First-principles data

IrBe (space group Pm-3m) | r2SCAN | net magnetization: 0.00 Bohr magnetons per atom
MgVO3 (space group P-1), (10-1) surface, on: anion | r2SCAN+U | anion-site hydrogen adsorption energy ΔE_ads: -0.41 eV
CuGaTeS (space group Cc) | r2SCAN | net magnetization: 0.00 Bohr magnetons per atom
Pb11InSn4Te16 (space group Cm) | HSEsol | net magnetization: 0.00 Bohr magnetons per atom
TiTa2C3 (space group Immm), neutral carbon vacancy defect, C-rich regime | r2SCAN | energy of formation: 0.57 eV
PdInSb (space group P42/mmc) | r2SCAN+rVV10 | bulk modulus: 94 GPa
CdGa4P4S (space group R3m) | HSE06 | calculated band gap: 2.35 eV
Gd3InSi (space group Cmmm), (131) facet | r2SCAN | surface formation energy: 1.08 J/m2
BaPdTeO6 (space group P312) | r2SCAN | mean atomic volume: 15.3 Å³ per atom
Sr4CaO5 (space group R-3m) | r2SCAN | density: 4.75 g cm⁻³ | decomposition energy ΔE_d (compound minus competing phases): 18 meV atom⁻¹ | cohesive energy per atom: 5.34 eV/atom
α-germanium monotelluride | HSE06 | calculated band gap: 0.73 eV; vs experiment: optical gap = 0.8 eV (crystalline, approximate absorption edge, probably Burstein-shifted above the true gap)
KAc5Se8 (space group I-4) | HSE06 | calculated min. direct gap: 2.81 eV | calculated E_g (with SOC): 2.60 eV
Zn4BeS5 (space group I-4m2) | DD-RSH-CAM with spin-orbit coupling | calculated band gap: 4.43 eV
NaLiNi2I2O12 (space group P2) | r2SCAN+U+rVV10 | minimum energy separation to the next conduction band for states near the CBM: 0.06 eV | effective electron mass m_n* in the direction of lowest mass: 3.56 m0 | electron effective mass in the heaviest direction: 4.98 m0 | splitting between the spin-up and spin-down conduction band minima: 0.00 eV | vertical energy gap from the conduction band edge to the next band up: 0.24 eV | minimum energy spacing between the highest and second-highest valence bands near the band edge: 0.01 eV
MgHf5N6 (space group C2/m), slab: large | r2SCAN | E_ad of H using r²SCAN: -0.69 eV
Hf6Co7Al16 (space group Fm-3m), (111) surface | r2SCAN+rVV10 | surface formation energy: 2.26 J/m2
Sc5Ge4 (space group Cmce) | r2SCAN | ΔH_f: -0.93 eV/atom
CuInSnS4 (space group I-4), neutral In vacancy, In-rich | r2SCAN | energy of formation: 4.17 eV
AgCu2AsS4 (space group Pmn21) | r2SCAN (remark: no self-trapped carrier was found) | stabilisation energy of the self-trapped hole relative to the delocalised hole: 0.00 eV
Mg5ZnO6 (space group C2/m), zinc-on-magnesium antisite defect | the study of a defect in DD-RSH-CAM (on r2SCAN's structures) | E_C − E_D (DD-RSH-CAM): 6.68 eV | deepest defect level from the nearest band edge (DD-RSH-CAM): 0.76 eV
MoSBr (space group F-43m) | the study of doping limits (r2SCAN, against HSE06's band edges) | n-type doping limit (E_CBM − E_F): -0.257 eV | p-type doping limit above the VBM: -0.45 eV
CuNbO3 (space group C2/m) | HSE06 | net magnetization: 0.00 Bohr magnetons per atom
InSbSe (space group P-3m1), neutral selenium vacancy defect | r2SCAN+rVV10 | total magnetic moment difference (cell with one vacancy minus perfect cell): 0.00 Bohr magnetons
V3PdCu (space group I4mm) | r2SCAN | maximum atomic magnetic moment μ_max: 1.33 Bohr magnetons | magnetization: 0.00 T | abs(P(E_F)): 0.00 % | E(lowest non-FM order) − E(FM): -36 meV per magnetic atom
BaIn4Se7 (space group Pmn21) | r2SCAN+rVV10 | ΔH_f: -0.98 eV/atom
Zr2AlSi2 (space group P4/mbm), (310) surface | r2SCAN | work function Φ: 3.84 eV
BaPt2Al (space group Pmmn), (001) facet | PET-MAD | E_ads(H2O, molecular) (MLIP energies and geometries): -1.00 eV
Ti3VO (space group Pm-3m), NSP calculation | r2SCAN | ΔH_f: -1.13 eV/atom
Ni5ZrO4(BO3)2 (space group Pnma), (110) facet | r2SCAN+U | surface formation energy: 1.16 J/m2
MgHgZn2S4 (space group I-42m), hydrogen at an interstitial site | r2SCAN, against HSE06's band edges | donor ionisation energy (E_C − E_D): 0.45 eV | ionization energy of the deepest defect level, measured from the nearer band edge: 0.45 eV | acceptor transition level relative to the valence band maximum: 2.23 eV | defect formation energy of interstitial hydrogen in the +1 charge state for E_F at the top of the valence band: -0.06 eV
Ti5NbC4 (space group C2/m), beryllium at an interstitial site | r2SCAN | binding energy of a single interstitial Be atom: -1.17 eV | volume change on inserting one Be atom: 8.0 Å^3 | Δμ_tot of the cell upon incorporation of a single Be atom: -2.97 Bohr magnetons
LaCuGe2 (space group Cmcm) | r2SCAN | average vacancy-set energy: 1.12 eV